DFT results

formula	case	method	remark	result
bare copper(111)	reaction RuCpEt(CO)2 → Ru(C5H5)Et(CO)* + CO* (RuCpEt(CO)2 = dicarbonyl(cyclopentadienyl)(ethyl)ruthenium) at a full inhibitor layer of aniline (bound by aniline → C6H6N* + ½ H2; 5.4 per nm²), 1.48 nm² cell	optB88-vdW//r2SCAN+rVV10	not checked against measurements; a structure isn't fully relaxed; a surface atom is drawn up, over an unknown barrier; from a constrained structure, not a true saddle; its electronic state is in doubt	TS energy relative to separated reactants 2.12 eV; Ea from the adsorbed state 2.74 eV; ΔE‡ shift of the TS level by the inhibitor (inhibited − uninhibited, best site on each) 2.35 eV
bare Ru(0001)	reaction Ru(EtCp)2 → C14H17Ru* + H* (by C-H scission; Ru(EtCp)2 = bis(ethylcyclopentadienyl)ruthenium) at a full inhibitor layer of 1-hexene (bound by BuCHCH2 → C6H11* + ½ H2; 4.4 per nm²), less one molecule per cell,, 1.57 nm² cell	optB88-vdW//r2SCAN+rVV10	not checked against measurements; an unconfirmed saddle	TS energy relative to separated reactants -0.33 eV; Ea from the adsorbed state 0.95 eV; ΔE‡ shift of the TS level by the inhibitor (inhibited − uninhibited, best site on each) 1.34 eV
bare tungsten(110)	reaction [C4H9S]* + HfCpCl3 → Cl* + [C4H9S]Hf(C5H5)Cl2 (HfCpCl3 = trichloro(cyclopentadienyl)hafnium) at a full inhibitor layer of butanethiol (bound by BuSH → C4H9S* + ½ H2; 6.1 per nm²), less one molecule per cell,, 1.48 nm² cell	rev-vdW-DF2//r2SCAN+rVV10	not checked against measurements; from a constrained structure, not a true saddle; the reference layer relaxed to a lower form	TS energy relative to separated reactants 1.41 eV; Ea from the adsorbed state 1.84 eV
bare TiN(100)	reaction Co(CO)3(NO) → Co(CO)2(NO)* + CO*, 1.16 nm² cell	rev-vdW-DF2//r2SCAN+rVV10	r2SCAN+rVV10 missed its lab check on barriers; from a constrained structure, not a true saddle; its electronic state is in doubt	TS energy relative to separated reactants -1.14 eV
amorphous SiO2 film surface with an areal OH density of 4.1/nm²	reaction O-[C10H23Si]* + Ru(EtCp)2 → O-Ru(EtCp)* + [C10H23Si]EtCp (Ru(EtCp)2 = bis(ethylcyclopentadienyl)ruthenium) at a full inhibitor layer of (dimethylamino)dimethyl(octyl)silane (bound by SiMe2(nOct)(NMe2) + H* → SiC10H23* + C2H7N; 2.8 per nm²), 1.45 nm² cell	r2SCAN+rVV10	not checked against measurements; a structure isn't fully relaxed; from a constrained structure, not a true saddle; one patch of a glass that a learned potential made; the slab has a lower form	TS energy relative to separated reactants 4.46 eV; Ea from the adsorbed state 5.54 eV
amorphous HfO2 film surface with an areal OH density of 6.7/nm²	reaction Hf(NMe2)4 → HfC8H24N4(H)* (in which the surface's O-H bond parts, with what it took from the surface in brackets; Hf(NMe2)4 = tetrakis(dimethylamido)hafnium) at a full inhibitor layer of FC6H4NH2 (bound by FC6H4NH2 + OH* → C6H5NF* + H2O; 3.3 per nm²), less one molecule per cell,, 1.19 nm² cell	HSE06-D3(BJ)//r2SCAN+rVV10	not checked against measurements; from a constrained structure, not a true saddle; one patch of a glass that a learned potential made	TS energy relative to separated reactants -1.17 eV